Compound, System, Method, Remark, Result
alpha-quartz SiO2, "interstitial H atom (H_i), net magnetization 0 μB (q = +1), 1 μB (q = 0)", r²SCAN, a lower electronic state was found; one charge is never the lowest (negative U); one vibration describes it poorly; such values missed their lab check, "S (q = +1, from the q = 0 geometry) 55; effective mode energy in charge state +1, one-dimensional +1/0 configuration coordinate 87 meV; effective mode energy in charge state 0, one-dimensional +1/0 configuration coordinate 34 meV"
baddeleyite-type HfO2, "complex formed by a C dopant on an O site and an interstitial H atom (C_O–H_i), at the O site with 3 Hf neighbors (average distance 2.08 Å), spin moment 0 μB in the +1 charge state and 1 μB in the 0 charge state", DD-r²SCAN, it has rearranged away from the named sites; a lower electronic state was found; one charge is never the lowest (negative U); one vibration describes it poorly; from an extrapolated curve; such values missed their lab check, "S (q = 0, from the q = +1 geometry) 72"